Calculated properties

We ran r2SCAN meta-GGA on NbMo6Cr (No. 38) and found that its Bader partial charge averaged over Nb sites is 0.66 e, its Bader partial charge averaged over Mo sites is -0.14 e and its Bader partial charge averaged over Cr sites is 0.18 e. When Ca3C3S (Cm) is calculated with r2SCAN meta-GGA, the Bader partial charge averaged over Ca sites is 1.49 e, the Bader partial charge averaged over C sites is -0.98 e and the Bader partial charge averaged over S sites is -1.53 e. When BaSrInWO6 (No. 15) is calculated with r2SCAN+U, the Bader partial charge averaged over Ba sites is 1.58 e, the Bader partial charge averaged over Sr sites is 1.64 e, the Bader partial charge averaged over In sites is 1.99 e, the Bader partial charge averaged over W sites is 2.85 e and the Bader partial charge averaged over O sites is -1.34 e. We ran r2SCAN+U on K2Pu2O7 (No. 11) and found that its Bader partial charge averaged over K sites is 0.88 e, its Bader partial charge averaged over Pu sites is 2.72 e and its Bader partial charge averaged over O sites is -1.03 e. When YTeCl (Pmmn) is calculated with r2SCAN+rVV10, the Bader partial charge averaged over Y sites is 1.98 e, the Bader partial charge averaged over Te sites is -1.22 e and the Bader partial charge averaged over Cl sites is -0.76 e. When Ti2Rh9Pd (No. 123) is calculated with r2SCAN meta-GGA, the Bader partial charge averaged over Ti sites is 1.57 e, the Bader partial charge averaged over Rh sites is -0.34 e and the Bader partial charge averaged over Pd sites is -0.07 e. We ran r2SCAN meta-GGA on Hf3Zr3CrBi2 (No. 189) and found that its Bader partial charge averaged over Hf sites is 0.70 e, its Bader partial charge averaged over Zr sites is 1.03 e, its Bader partial charge averaged over Cr sites is -1.80 e and its Bader partial charge averaged over Bi sites is -1.70 e. We ran r2SCAN meta-GGA on NiCu7 (No. 225) and found that its Bader partial charge averaged over Ni sites is -0.10 e and its Bader partial charge averaged over Cu sites is 0.01 e. When YCl3·6H2O (No. 13) is calculated with r2SCAN+rVV10, the Bader partial charge averaged over Y sites is 2.34 e, the Bader partial charge averaged over O sites is -1.25 e, the Bader partial charge averaged over H sites is 0.62 e and the Bader partial charge averaged over Cl sites is -0.75 e. When NbCo2Ru (No. 123) is calculated with r2SCAN meta-GGA, the Bader partial charge averaged over Nb sites is 1.21 e, the Bader partial charge averaged over Co sites is -0.26 e and the Bader partial charge averaged over Ru sites is -0.70 e. We ran r2SCAN+rVV10 on C32H30S2 (P-1) and found that its Bader partial charge averaged over C sites is -0.05 e, its Bader partial charge averaged over H sites is 0.05 e and its Bader partial charge averaged over S sites is 0.05 e. When C6H5AgN2S (No. 19) is calculated with r2SCAN+rVV10, the Bader partial charge averaged over Ag sites is 0.57 e, the Bader partial charge averaged over C sites is 0.26 e, the Bader partial charge averaged over N sites is -1.34 e, the Bader partial charge averaged over H sites is 0.08 e and the Bader partial charge averaged over S sites is 0.17 e.